Simulation summary

(CH3)2NNH2 on Ru(0001) by detailed balance with unit sticking on r2SCAN+rVV10//rev-vdW-DF2 (remark: the same calculation in rev-vdW-DF2 missed its lab check on binding energies) => lg(k_des/s⁻¹) at T = 200 °C -3.3, lg(k_des/s⁻¹) at T = 300 °C 0.4, lg(k_des/s⁻¹) at T = 400 °C 2.9
AlF on Mo(111) by detailed balance with unit sticking on RPBE//rev-vdW-DF2 (remark: the same calculation in rev-vdW-DF2 missed its lab check on binding energies) => lg(k_des/s⁻¹) at T = 200 °C -12.0, lg(k_des/s⁻¹) at T = 300 °C -7.1, lg(k_des/s⁻¹) at T = 400 °C -3.7
TiF4 adsorbed on Si-terminated C54-TiSi2(111) by detailed balance with unit sticking on rev-vdW-DF2 (remark: this method missed its lab check on binding energies) => lg(k_des/s⁻¹) at T = 200 °C 13.1, lg(k_des/s⁻¹) at T = 300 °C 13.3, lg(k_des/s⁻¹) at T = 400 °C 13.4
MoCl5 adsorbed on Si-terminated tetragonal MoSi2(112) by detailed balance with unit sticking on rev-vdW-DF2 (remark: this method missed its lab check on binding energies; some starts fell apart, so it may be short-lived) => lg(k_des/s⁻¹) at T = 200 °C -18.0, lg(k_des/s⁻¹) at T = 300 °C -11.7, lg(k_des/s⁻¹) at T = 400 °C -7.3
Ni(iPr-amd)2 adsorbed on Ni/Si-terminated NiSi(111), iPr-amd: N,N'-diisopropylacetamidinate by detailed balance with unit sticking on rev-vdW-DF2 (remark: this method missed its lab check on binding energies) => lg(k_des/s⁻¹) at T = 200 °C -15.7, lg(k_des/s⁻¹) at T = 300 °C -9.2, lg(k_des/s⁻¹) at T = 400 °C -4.6
SiH2(CH3)2 adsorbed on Cu(111) by detailed balance with unit sticking on optB88-vdW//rev-vdW-DF2 (remark: the same calculation in rev-vdW-DF2 missed its lab check on binding energies) => lg(k_des/s⁻¹) at T = 200 °C 11.5, lg(k_des/s⁻¹) at T = 300 °C 12.2, lg(k_des/s⁻¹) at T = 400 °C 12.7